- ordered Fe2Ga0.5Al2.5 [No. 123], (110) surface plane, 8.2 Å thin film: PBEsol mean density of states in a window of roughly ±0.2 eV centred on EF 0.778 states/eV per atom, spin polarization P close to the Fermi level -43.19 %, largest atomic spin magnetic moment 2.082 μB
- BaIn4Ga3 [No. 123], neutral Ga_In center, 32-atom supercell, referenced to the pure elements: PBEsol E_f 0.0 eV